TiW6O2N10 [C2/m] by HSE06 => calculated band gap 0.82 eV
LiSbF₆ [R-3, #148], ion: Li, by: vacancy, directions: 1 by a search for hops corrected in HSE06 (with a learned potential, which alone relaxed some or all structures) => migration barrier for Li by vacancies along the easiest path, by HSE06 0.84 eV
Na2ZnSn [P63/mmc] by r2SCAN+rVV10 => shear modulus 24 GPa, Young's modulus 56 GPa
Hg₂CdSeS₂ [Cmc2₁, #36] by r2SCAN+rVV10 => shear modulus 14 GPa, Young's modulus 38 GPa
AgSbTeO₆ [Imma, #74] by r2SCANh => calculated band gap 1.65 eV
YFeScCrN₄ [Imma, #74] by r2SCAN => formation energy -1.14 eV/atom
SrGa₂GeN₄ [Cc, #9] by r2SCAN => density 5.69 g/cm³, energy above competing phases 54 meV/atom
CuSn2O3 [I4/mmm] by r2SCAN+rVV10 => calculated band gap 0.00 eV
Fe₂O₂(OH)₂·H₂O [P2₁, #4] by the RPA on the spins' coupling (on r2SCAN+U's orbitals) => lead of parallel spins by the RPA -162 meV per magnetic atom
CaSi₂Sb [C2/m, #12] by r2SCAN => volume 25.9 Å³/atom
CSb₇ [P-3m1, #164] by r2SCAN+rVV10 => density 6.34 g/cm³, energy above competing phases 9 meV/atom, cohesive energy 3.40 eV/atom, states at Fermi level 0.06 per eV per atom
Sr₂Ga₂SiO₇ [P2₁, #4] by GW (G0W0 from r2SCAN) => calculated band gap 6.35 eV